Computed values

Within DFT (r2SCAN), $\mathrm{Cd_{Al}}$ (next to 7 Al and 5 W) in Al$_8$MoW$_2$ (C2/m, No. 12) (1 of 24 replaced) is found to have a substitutional energy of 2.0 eV.
Within PET-OMat-S (machine-learned potential), Sn$_2$In$_2$AuSb (R$\bar{3}$m, No. 166) is found to have a volume of 27 Å³/atom.
The (100) surface of TaNb2O6 (P42/mnm) (9.8 Å film) was studied in PBEsol+DMFT, where its largest long-lived d-shell local moment in the paramagnetic state equals 0.075 Bohr magnetons and its highest instantaneous on-site magnetic moment of the d electrons equals 1.441 Bohr magnetons.
Within DFT (r2SCAN), $\mathrm{La_{Sr}}$ (site 2 of 2) in Al$_2$NbSr$_3$O$_9$ (P$\bar{3}$m1, No. 164) (16.7% La substitution) is found to have a mean density of states in a window of roughly ±0.4 eV centred on E$_F$ of 0.283 states/eV per atom.
Sb substituting for Si in MgCu2SiS4 (Pmn21) (1 in 4) was studied in DD-RSH-CAM (remark: doubtful), where its computed largest E$_g$ near the Fermi energy equals 1.221 eV. As measured, undoped MgCu2SiS4 (orthorhombic, Pmn21) has a band gap of 3.2 eV.
Sc4Te3Se (Pm-3m) was studied in DFT (LDA) (remark: doubtful: it includes the strain energy of another functional's geometry), where its enthalpy of mixing ΔH$_{mix}$ from the Fm$\bar{3}$m end members ScSe and ScTe equals 45.21 meV per atom.
Within HISS, the (010) surface of Cd3Se2Te (Cc) (3.8 Å film) is found to have an electron affinity (EA) of 3.4 eV.
$\mathrm{Co_{i}}^{0}$ in Ga$_3$Co$_2$Sr (Cmcm, No. 63) (calculated in a cell of 24 atoms) was studied in DFT (r2SCAN), where its maximum change in position of a host atom equals 1.133 angstrom.